Simulation summary

[DD-PBE0] (O2)_i in a-InGaZnO4 (270 K/ps quench), E_F = E_CBM, with respect to O2(g), site bordering a void, geometry at charge 0: spin-triplet O2, both O atoms without metal bonds (remark: a learned potential made the glass; not checked against measurements, and a related check on crystals missed; without dispersion; one site in one model; includes a lasting rearrangement of the glass): energy of formation for charge state -1 = -0.19 eV, energy of formation for charge state -2 = -0.98 eV